Calculated properties

## cubic Na3LaO3 in Pm-3m
HSE06 results
net spin moment: 0.0 μB/atom

## olivine FePO4
r²SCAN+U results
net spin moment: 0.0 μB/atom

## tetragonal NiSi3P4 in I-42m
r²SCAN+rVV10 results
net spin moment: 0.0 μB/atom

## Gd3YV4O16 in C222
r²SCAN+U results
remark: the magnetic order is undecided
net spin moment: 0.3 μB/atom

## cubic Ti3GeO8 in P-43m
r2SCAN results
net spin moment: 0.0 μB/atom

## Cu2TiTe3 in C2/m
r²SCAN+rVV10 results
net spin moment: 0.0 μB/atom

## monoclinic Ba3CuZn3 in C2/m
r2SCAN results
net spin moment: 0.0 μB/atom

## trigonal InSb4Se7 in P-3m1
r²SCAN+rVV10 results
net spin moment: 0.0 μB/atom

## Ba8In2Ga in C2/m
r2SCAN results
net spin moment: 0.1 μB/atom

## orthorhombic In4SbP3 in Amm2
r²SCAN+rVV10 results
net spin moment: 0.0 μB/atom

## Mn2Cr3O12 in P21/c
r2SCAN results
net spin moment: 0.0 μB/atom

## rhombohedral GaAlSb2 in R3m
HSE06+D3 results
net spin moment: 0.0 μB/atom